Simulation summary

cubic ScO (scandium(II) oxide) (Fm3̄m) by r²SCAN => elastic constant C11 418 GPa, elastic constant C12 80.6 GPa, elastic constant C44 81.3 GPa
orthorhombic BaMnS₃ (Pnma) by r²SCAN => occupation n_5p per Ba atom 6.0, Ba 5p-band center vs. VBM (occupied states) -12.60 eV, occupation n_3d per Mn atom 5.3, Mn 3d-band center vs. VBM (occupied states) -3.43 eV, occupation n_3p per S atom 4.9, S 3p-band center vs. VBM (occupied states) -2.55 eV
hexagonal Y₃PdAg₂In₃ (P6̄2m) by r²SCAN => occupation n_5s per In atom 1.2, occupied In 5s band center relative to the Fermi level -5.83 eV, occupation n_5p per In atom 2.4, occupied In 5p band center relative to the Fermi level -2.31 eV
triclinic MnGa₂Se₃S (P1) by r²SCAN => electron effective mass 0.67 mₑ
rhombohedral Fe₃GaC (R3̄m) by r²SCAN => bulk resistivity times mean free path along the axis where the product is largest 32.0 ×10⁻¹⁶ Ω m²
Sc6Mn2Zn (Immm) by r²SCAN + spin-orbit coupling => net spin magnetization 0.26 T
RbHoS2 (R-3m) by r²SCAN+rVV10 => bulk-to-shear modulus ratio 1.60, longitudinal wave speed cL 4.33 km s⁻¹, shear wave velocity 2.53 km s⁻¹, average sound speed v_avg 2.80 km s⁻¹, Debye temperature TD 280 K, theoretical minimum κL 0.59 W/m·K
Hf2AuAl2 (C2/m) by r²SCAN => unscreened free-carrier plasma energy ħω_p 3.30 eV, minimum principal-axis bare plasma energy ħω_p,min 2.90 eV, lowest plasmon energy ħω_pl 16.22 eV, plasmonic quality factor −ε1/ε2 at 633 nm 0.03, opaque-surface solar absorptance α_sol 44 %, fraction of daylight transmitted by a 10-nm-thick film 29 %
monoclinic La₆Bi₂SbSe₃ (C2/m) by r²SCAN+rVV10 => La 5d contribution to N(EF) in states per eV per La atom 0.66, La 4f contribution to N(EF) in states per eV per La atom 0.13, Bi 6s contribution to N(EF) in states per eV per Bi atom 0.002, Bi 6p contribution to N(EF) in states per eV per Bi atom 0.12, Sb 5s contribution to N(EF) in states per eV per Sb atom 0.002, Sb 5p contribution to N(EF) in states per eV per Sb atom 0.097
monoclinic La₆Sn₂SbSe₃ (C2/m) by r²SCAN+rVV10 => La 5d contribution to N(EF) in states per eV per La atom 0.34, La 4f contribution to N(EF) in states per eV per La atom 0.055, Sn 5s contribution to N(EF) in states per eV per Sn atom 0.001, Sn 5p contribution to N(EF) in states per eV per Sn atom 0.18, Sb 5s contribution to N(EF) in states per eV per Sb atom 0.001, Sb 5p contribution to N(EF) in states per eV per Sb atom 0.065
epsilon-silver vanadium oxide by r²SCAN + spin-orbit coupling => valence-band spin splitting 0.00 meV, spin-splitting coefficient αVB 0.00 eV Å, SOC-induced conduction-band spin splitting 0.00 meV, linear spin-splitting coefficient of the conduction band 0.00 eV Å
monoclinic Na₂Au₂P₂S₆ (C2) by HSE06 => computed direct band gap 2.81 eV, computed fundamental gap including spin–orbit effects 2.57 eV, computed minimum direct band gap with spin-orbit coupling 2.64 eV
Ti3FeCo2 (P4/mmm) by r²SCAN + spin-orbit coupling => MCA constant -0.041 MJ/m³, E_MCA -0.0068 meV per magnetic atom, net spin magnetization 0.27 T
orthorhombic Nd₃Si₂O₈Cl (Pnma) by r²SCAN shifted to the HSE06 gap (remark: 4f levels left out) => photon energy hν at the 1 per micron onset of direct absorption 6.67 eV, computed energy difference ΔE (absorption onset minus band gap) 0.73 eV, photon energy hν at the 10 per micron onset of direct absorption 7.28 eV, direct absorption coefficient at 589 nm 0.00 per μm, ideal solar cell efficiency for a 0.5 μm thick absorber with direct absorption only 0.0 %
monoclinic SrCa₂TeO₆ (P2₁/c) by HSE06 => computed direct band gap 5.42 eV, computed fundamental gap including spin–orbit effects 5.14 eV, computed minimum direct band gap with spin-orbit coupling 5.43 eV
trigonal TlCrSnBr₆ (P312) by r²SCAN+U+rVV10 shifted to the HSE06 gap => RI at 589 nm (polarization ⊥ c) 2.34, c-axis refractive index at 589 nm 2.32